First-principles data

r2SCAN+rVV10 predicts that the Y-Rh-Bi compound YRhBi2 [I4/mmm] (remark: metallic, and in good metals electrons carry most of the heat) has a bulk/shear modulus ratio of 2.91, a longitudinal wave speed c_L of 3.26 km s⁻¹, a S-wave velocity V_S of 1.59 km s⁻¹, a mean sound velocity v_m of 1.78 km s⁻¹, a Debye temp. of 183 K and a theoretical minimum κ_L of 0.42 W m-1 K-1.
r2SCAN+rVV10 gives MnSnSe3 (manganese tin selenide) [P2_1/m] a D(E_F) with spin-orbit interaction of 0.35 per eV per atom.
DFT-r2SCAN predicts that Li2AcReN4 (lithium actinium rhenium nitride) [Pmn2_1] has a calculated minimum direct band gap with spin-orbit coupling of 2.89 eV.
DFT-r2SCAN predicts that Pr2PtO4 (praseodymium platinum oxide) [Cmce] has a CBM effective mass of 2.00 mₑ.
r2SCAN+U predicts that MnBO3 [C2/c] has a second-order elastic constant C11 of 277 GPa, a second-order elastic constant C12 of 122 GPa, a second-order elastic constant C13 of 88.6 GPa, a second-order elastic constant C22 of 437 GPa, a second-order elastic constant C23 of 103 GPa and a second-order elastic constant C33 of 217 GPa.
DFT-r2SCAN predicts that the Pd-Pt-Cu compound Pd2PtCu3 [Cmmm] has a Drude plasma frequency of 6.09 eV, an rms band velocity at the Fermi level of 6.05 ×10⁵ m/s, a ρ_0 × λ of 9.04 ×10⁻¹⁶ Ω m², a minimum plasma energy ħω_p of 5.79 eV, a highest plasma frequency ω_p in any direction of 6.26 eV and a ρ_0λ along the best axis of 8.08 ×10⁻¹⁶ Ω m².
DFT-r2SCAN predicts that the Ba-Au-Al compound Ba3Au2Al3 [Cmcm] has a ρλ figure of merit along the worst transport axis of 35.1 ×10⁻¹⁶ Ω m².
DFT-r2SCAN predicts that Sr2Cu3GaGe4 (strontium copper gallium germanide) [P-4m2] has a Ge 4s electron count per atom (filled states) of 1.5, an E_F-referenced center of mass of the occupied Ge 4s partial DOS of -8.50 eV, a Ge 4p electron count per atom (filled states) of 3.3 and an E_F-referenced center of mass of the occupied Ge 4p partial DOS of -2.94 eV.
DFT-r2SCAN predicts that LiThF5 (lithium thorium fluoride) [I4_1/a] has a Li–F nearest-neighbor distance of 1.92 angstrom and a Th–F nearest-neighbor distance of 2.31 angstrom.
r2SCAN with spin–orbit coupling gives In2S3 [Imm2] a valence-band spin splitting of 0.00 meV and a conduction-band spin splitting of 0.00 meV.
DFT-r2SCAN gives Ca2Ir4Ga3Ge (calcium iridium gallium germanide) [P-4m2] a calculated E_gap of 0.0 eV.
DFT-r2SCAN gives Ag3SbCl2F6 [C2/m] a formation energy per atom of -1.7 eV atom⁻¹.
DFT-r2SCAN predicts that Pt7Al3 [C2/m] has a mean ε2 over 800–2500 nm (interband only, no Drude term) of 44.
DFT-r2SCAN gives SrPtWO6 (strontium platinum tungsten oxide) [P312] an n-type DOS effective mass of 6.1 mₑ, an effective DOS N_c (T = 300 K) of 3.8e+20 cm⁻³, an energy separation between the two lowest conduction bands of 0.15 eV, a hole effective mass m_h* of 1.9 mₑ, a hole DOS mass m_dh of 2.8 mₑ and an effective valence band density of states (300 K) of 1.2e+20 cm⁻³.
r2SCAN shifted to the HSE06 gap gives Na4Sc3AlS8 (sodium scandium aluminum sulfide) [R-3m] a zero-frequency electronic refractive index of 2.33, a high-frequency dielectric constant of 5.44, a real part of the complex refractive index at 589 nm of 2.48, a long-wavelength birefringence of 0.167, a birefringence at 589 nm of 0.235 and a lowest photon energy with direct absorption coefficient α_dir ≥ 1 μm⁻¹ of 2.87 eV.
DFT-r2SCAN predicts that the Nb-Zn compound Nb6Zn7 [R-3m] has a bulk modulus K of 162 GPa.